| Crystal | Space group | System | lab value | Theory | Result |
|---|---|---|---|---|---|
| TiNb4Te2Se6 | P63/mmc | double counting: fixed, kelvin: 600 | - | PBEsol+DMFT at 600 K with a fixed double counting, paramagnetic | computed paramagnetic-phase band gap from dynamical mean-field theory 0.0 eV; correlation-induced mass enhancement calculated with DMFT 2.10; DMFT electronic specific heat coefficient per formula unit 22.6 mJ/(mol K²); largest screened local moment along one axis from paramagnetic DMFT 0.82 Bohr magnetons; maximum DMFT instantaneous local moment √⟨m_z²⟩ 1.72 Bohr magnetons |
| Cu5Co13Y6 | R-3m, No. 166 | double counting: fixed, bands: r2scan, kelvin: 600 | - | r2SCAN+DMFT at 600 K with a fixed double counting, paramagnetic | computed paramagnetic-phase band gap from dynamical mean-field theory 0.0 eV; largest screened local moment along one axis from paramagnetic DMFT 0.56 Bohr magnetons; maximum DMFT instantaneous local moment √⟨m_z²⟩ 1.48 Bohr magnetons |
| V3Mn3C | Fd-3m | double counting: fixed, bands: r2scan, kelvin: 600 | - | r2SCAN+DMFT at 600 K with a fixed double counting, paramagnetic | computed paramagnetic-phase band gap from dynamical mean-field theory 0.0 eV; largest screened local moment along one axis from paramagnetic DMFT 0.75 Bohr magnetons; maximum DMFT instantaneous local moment √⟨m_z²⟩ 2.18 Bohr magnetons |
| Nb3As | P42/n, No. 86 | - | band gap 0 eV (Ti3P type, a metal, no gap) | PBEsol+DMFT at 600 K with a fixed double counting, paramagnetic | computed paramagnetic-phase band gap from dynamical mean-field theory 0.0 eV; correlation-induced mass enhancement calculated with DMFT 1.10; DMFT electronic specific heat coefficient per formula unit 6.9 mJ/(mol K²); maximum DMFT instantaneous local moment √⟨m_z²⟩ 1.74 Bohr magnetons; largest screened local moment along one axis from paramagnetic DMFT 0.10 Bohr magnetons |
| Sn5Fe10Nb3Ti2 | Immm, No. 71 | double counting: fixed, bands: pbesol, kelvin: 600 | - | PBEsol+DMFT at 600 K with a fixed double counting, paramagnetic | computed paramagnetic-phase band gap from dynamical mean-field theory 0.0 eV; correlation-induced mass enhancement calculated with DMFT 2.30; DMFT electronic specific heat coefficient per formula unit 134.2 mJ/(mol K²); largest screened local moment along one axis from paramagnetic DMFT 0.70 Bohr magnetons; maximum DMFT instantaneous local moment √⟨m_z²⟩ 1.85 Bohr magnetons |
| Fe6Al9Ge | P4mm | double counting: fixed, bands: pbesol, kelvin: 600 | - | PBEsol+DMFT at 600 K with a fixed double counting, paramagnetic | computed paramagnetic-phase band gap from dynamical mean-field theory 0.0 eV; correlation-induced mass enhancement calculated with DMFT 1.42; DMFT electronic specific heat coefficient per formula unit 27.9 mJ/(mol K²); largest screened local moment along one axis from paramagnetic DMFT 0.31 Bohr magnetons; maximum DMFT instantaneous local moment √⟨m_z²⟩ 1.66 Bohr magnetons |
| FeMn3Zr2 | Ama2, No. 40 | double counting: fixed, bands: r2scan, kelvin: 600 | - | r2SCAN+DMFT at 600 K with a fixed double counting, paramagnetic | computed paramagnetic-phase band gap from dynamical mean-field theory 0.0 eV; largest screened local moment along one axis from paramagnetic DMFT 1.14 Bohr magnetons; maximum DMFT instantaneous local moment √⟨m_z²⟩ 2.38 Bohr magnetons |
| Ga3Cr6CN2 | Cmcm, No. 63 | - | - | PBEsol+DMFT at 600 K with a fixed double counting, paramagnetic | computed paramagnetic-phase band gap from dynamical mean-field theory 0.0 eV; instantaneous on-site magnetic moment m_inst (DMFT) 2.79 Bohr magnetons; long-time μ_loc (DMFT) 2.11 Bohr magnetons |
| FeW6Ti | R-3m, No. 166 | double counting: fixed, bands: r2scan, kelvin: 600 | - | r2SCAN+DMFT at 600 K with a fixed double counting, paramagnetic | computed paramagnetic-phase band gap from dynamical mean-field theory 0.0 eV; correlation-induced mass enhancement calculated with DMFT 1.42; largest screened local moment along one axis from paramagnetic DMFT 0.77 Bohr magnetons |
| cubic perovskite TcSrO3 | - | double counting: following, bands: pbesol, kelvin: 600 | - | PBEsol+DMFT at 600 K with no U on the anions, paramagnetic | computed paramagnetic-phase band gap from dynamical mean-field theory 0.0 eV; correlation-induced mass enhancement calculated with DMFT 1.62; DMFT electronic specific heat coefficient per formula unit 11.9 mJ/(mol K²); largest screened local moment along one axis from paramagnetic DMFT 0.69 Bohr magnetons; maximum DMFT instantaneous local moment √⟨m_z²⟩ 1.79 Bohr magnetons |
| Cu2Fe2Mg2SrP4 | I4mm, No. 107 | double counting: fixed, bands: pbesol, kelvin: 600 | - | PBEsol+DMFT at 600 K with a fixed double counting, paramagnetic | computed paramagnetic-phase band gap from dynamical mean-field theory 0.0 eV; correlation-induced mass enhancement calculated with DMFT 1.17; DMFT electronic specific heat coefficient per formula unit 9.3 mJ/(mol K²); largest screened local moment along one axis from paramagnetic DMFT 0.15 Bohr magnetons; maximum DMFT instantaneous local moment √⟨m_z²⟩ 1.67 Bohr magnetons |
| Co6PdPt | P-6m2 | - | - | r2SCAN+DMFT at 600 K with a fixed double counting, paramagnetic | computed paramagnetic-phase band gap from dynamical mean-field theory 0.0 eV; maximum DMFT instantaneous local moment √⟨m_z²⟩ 1.64 Bohr magnetons; largest screened local moment along one axis from paramagnetic DMFT 0.92 Bohr magnetons |